According to PBE+U, the potassium nickel vanadium oxide KNiVO₄ (R3̄, #148) has a largest local magnetic moment (spin contribution) of 1.780 Bohr magnetons.